Compound & Space group & Method & Remark & Formation enthalpy [eV/atom] \\
\hline
Zn6SeS5 & P31m & r2SCAN+D3(BJ) & - & -0.99 \\
Hg3Se2Te & Pmm2, no. 25 & rVV10 & doubtful: it includes the strain energy of another functional's geometry & -0.05 \\